DFT results

Cl/Co(0001) with 9.5 Cl atoms nm⁻² adsorbed on the originally clean surface (0.63 nm² cell) was studied in r2SCAN+rVV10, where its mean Bader charge (added Cl bonded to 3 Co, in an fcc hollow) equals -0.52 e and its mean Cl-Co bond length (added Cl bonded to 3 Co, in an fcc hollow) equals 2.343 Å.

Cl/Ru(10-10) with 17.4 Cl atoms nm⁻² adsorbed on the originally clean surface (0.92 nm² cell) was studied in r2SCAN+rVV10 (remark: a rebuilt layer, which a real surface needn't reach; its electronic state is in doubt; r2SCAN+rVV10's magnetism here may be an artefact), where its mean Bader charge (added Cl bonded to 1 Ru) equals -0.40 e and its mean Cl-Ru bond length (added Cl bonded to 1 Ru) equals 2.265 Å.

fluorinated anatase TiO2(001) carrying 4.7 atop F per square nanometre, after uptake of 4.7 HF per square nanometre (1.28 nm² cell) was studied in r2SCAN+rVV10 (remark: a rebuilt layer, which a real surface needn't reach), where its mean Bader charge (added F bonded to 2 Ti) equals -0.72 e and its mean F-Ti bond length (added F bonded to 2 Ti) equals 1.951 Å.

I adsorbed on clean Si(111)-2×2 (adatom and rest-atom structure), 10.4 atoms/nm² (1.53 nm² cell) was studied in r2SCAN+rVV10 (remark: a rebuilt layer, which a real surface needn't reach), where its mean Bader charge (added I bonded to 1 Si) equals -0.49 e and its mean I-Si bond length (added I bonded to 1 Si) equals 2.477 Å.